Computed values

We ran HSE06 on oxygen interstitial close to the amorphous La₂O₃/amorphous SiO₂ interface (3.2 Å deep in the a-La₂O₃ layer measured from interface 1, with bonds to 4 La and 1 O when charged +2, and to 4 La when charged -2) (remark: one site in one model; a metastable level; includes a wider rearrangement of the stack; the defect moves or rebonds away from this site; not converged with the cell's size; its depth differs with its charge; this method missed its lab check) and found that its transition level above valence band of amorphous La2O3 (0/-1) is 2.01 eV, its transition level below conduction band of amorphous La2O3 (0/-1) is 2.71 eV, its transition level above valence band of amorphous SiO2 (0/-1) is 4.12 eV, its transition level below conduction band of amorphous SiO2 (0/-1) is 3.35 eV, its transition level above valence band of amorphous La2O3 (-1/-2) is 0.91 eV and its transition level below conduction band of amorphous La2O3 (-1/-2) is 3.81 eV.